Y2Bi (space group I4/mmm, No. 139); r2SCAN+rVV10; logarithmic volume derivative of the magnetic moment: 2.99; B: 55.7 GPa
Sc3CuSe (space group Cmcm); r2SCAN meta-GGA; logarithmic volume derivative of the magnetic moment: 1.71; B: 77.1 GPa